DFT results

compound, space group, case, method, remark, formation energy [eV/atom], experimental value
monoclinic Al₂ClGa₂La₃, "Cm, No. 8", -, MACE-MPA-0 (machine-learned potential), -, -0.9, -
NiMn, R-3m, -, PBE, -, 0.1, -
trigonal N₂TaV, "P3m1, No. 156", -, PET-OMat-S (machine-learned potential), doubtful: it relaxed to a cell whose proportions differ from the given one's by over 8%, -0.8, -
tetragonal Cl₄IK₅, "P4/mmm, No. 123", -, r²SCAN, doubtful: it includes the strain energy of another functional's geometry, -2.0, -
Zn2WGeO6, R3, -, PBEsol, -, -1.6, -
hexagonal B₃N₈Ta₃, "P-6, No. 174", -, PET-OMAD-S (machine-learned potential), -, -0.7, -
hexagonal CoSiTi, "P-62m, No. 189", -, PBEsol, -, -0.9, -
monoclinic IrNi₂PtSi₄, "Pm, No. 6", -, PBEsol, doubtful: it includes the strain energy of another functional's geometry, -0.7, -
orthorhombic GeSiTa₂, "Pmmm, No. 47", -, r²SCAN, -, -0.1, -
TaNb7C4N4, C2, -, LDA, doubtful: it includes the strain energy of another functional's geometry, -0.9, -
WSTe, P-6m2, -, PET-OMat-S (machine-learned potential), doubtful: it includes the strain energy of another functional's geometry, -0.3, -
ZnGeN2, P-6m2, -, PBE+D3, doubtful: it includes the strain energy of another functional's geometry, 0.7, -
PdPt2Ni3Si6, P4mm, -, optB88-vdW, -, -0.4, -
orthorhombic magnesium orthosilicate (Mg₂SiO₄), "Pbam, No. 55", -, PBE+D4, doubtful: it includes the strain energy of another functional's geometry, -2.7, Mg2SiO4 (Pnma): formation enthalpy -2174 kJ/mol (298 K)
monoclinic Hf₃S₅Se₃Zr, "Pm, No. 6", -, PBE+D3(BJ), -, -1.6, -
D019 SnV₃, -, -, LDA, doubtful: it includes the strain energy of another functional's geometry, 0.0, "SnV3 (cubic, Pm-3n): formation enthalpy -66.9 kJ/mol (298 K)"
V6SiAs, Pm-3, -, MACE-MPA-0 (machine-learned potential), -, -0.4, -
monoclinic AsCr₁₂Nd₂P₆, "Pm, No. 6", -, PBE, -, -0.5, -
cubic aluminum nitride, "F-43m, No. 216", -, SCAN, -, -1.7, "AlN (wurtzite, P63mc): formation enthalpy -318.4 kJ/mol (300 K)"
rhombohedral Co₃Pd₃Sn₂, "R3m, No. 160", -, RPBE, doubtful: it includes the strain energy of another functional's geometry, 0.1, -
tetragonal tin(II) bromide iodide (SnIBr), "P4/nmm, No. 129", -, PET-OMat-S (machine-learned potential), -, -0.7, -
monoclinic PtTaTe₄, "P2/m, No. 10", -, r2SCAN+rVV10, doubtful: it includes the strain energy of another functional's geometry, -0.3, -
orthorhombic AgLiP₂Y, "Pmmm, No. 47", -, r²SCAN, doubtful: it includes the strain energy of another functional's geometry, -0.8, -
orthorhombic HgPbSSe, "Pmm2, No. 25", -, PBEsol, -, -0.3, -
hexagonal S₂Se₂TiW, "P-6m2, No. 187", -, optB88-vdW, -, -1.0, -
trigonal Ag₃CoCu₂Sn₆, "P-3m1, No. 164", -, r²SCAN, doubtful: it includes the strain energy of another functional's geometry, 0.1, -
rhombohedral CGa₂S, "R3m, No. 160", -, PBE, -, -0.1, -
trigonal Mo₂N₄TaW, "P3m1, No. 156", -, PW91, doubtful: it includes the strain energy of another functional's geometry, -0.3, -
triclinic AsIn₅NP₃, "P1, No. 1", P1 configuration, PBE, -, -0.1, -
hexagonal As₃BaCo₉P₂, "P6₃/mmc, No. 194", -, PBE, -, -0.4, -
Ta2RuNiSi2, R-3m, -, r²SCAN, doubtful: it includes the strain energy of another functional's geometry, -0.1, -
tetragonal Ag₂InTe₄Y, "I-4, No. 82", -, LDA, -, -0.4, -